{"formula": "Ag8As", "sg": "I4/mmm, tetragonal", "case": "substitutional Zn on the Ag site (next to 11 Ag and 1 As), 1/24 substitution", "xc": "DFT (r2SCAN)", "electronic DOS in a window of about ±0.4 eV centered on the Fermi energy [states/eV per atom]": 0.293}
{"formula": "PbSnSi4CGe5", "sg": "R3, rhombohedral", "xc": "hybrid DFT (HSE06)", "calculated bandgap energy [eV]": 0.00}
{"formula": "MgI2", "sg": "P3m1", "xc": "HSE06+D3(BJ)", "calculated width of the largest electronic gap close to EF [eV]": 4.403, "calculated HOMO-LUMO gap [eV]": 4.403}
{"formula": "PtCs2F4Cl2(100) surface", "sg": "I4/mmm, tetragonal", "case": "13.9-Å-thick slab", "xc": "DFT (PBEsol)", "calculated bandgap energy [eV]": 1.89}
{"formula": "Mn3Fe2Co2", "sg": "R3m", "case": "(11-20) surface, 4.8 Å film", "xc": "hybrid DFT (HSE06)", "calculated bandgap energy [eV]": 0.00}
{"formula": "Ca6S5(010) surface", "sg": "C2/m, monoclinic", "case": "11.9-Å-thick slab", "xc": "DFT (r2SCAN)", "VBM depth below vacuum [eV]": 3.24}
{"formula": "Fe4LaSr3O12", "sg": "Im-3m, cubic", "case": "neutral La-on-Sr antisite defect, 40 atoms per supercell", "xc": "DFT (r2SCAN)", "electronic DOS in a window of about ±0.4 eV centered on the Fermi energy [states/eV per atom]": 0.226, "cell spin magnetic moment [μ_B]": 32.65, "maximum local spin moment [μ_B]": 3.437}
{"formula": "Ta2Se3Te", "sg": "P-6m2, hexagonal", "case": "neutral O interstitial defect, 36 atoms per supercell", "xc": "r2SCAN+D3(BJ)", "remark": "doubtful: the cells may differ in a second way, such as a distortion that only some of them made, so their differences needn't come from the stated change", "max. displacement of host atoms [Å]": 1.556}
{"formula": "Mg2AlGa3S4Se4", "sg": "P1", "xc": "DFT (PBEsol)", "bulk elastic modulus [GPa]": 38}
{"formula": "La6As2P3S", "sg": "P-1", "xc": "DFT (r2SCAN)", "unit cell dimension a [Å]": 4.302, "b lattice parameter [Å]": 8.610, "lattice constant c [Å]": 9.621}
{"formula": "Al3Cu2Sr4(010) surface", "sg": "C2/m, monoclinic", "case": "8.0-Å-thick slab", "xc": "optPBE-vdW", "work function [eV]": 2.80}
{"formula": "PbLa2I2", "sg": "P-3m1, trigonal", "xc": "r2SCAN+rVV10", "electron band mass [m_0]": 0.33}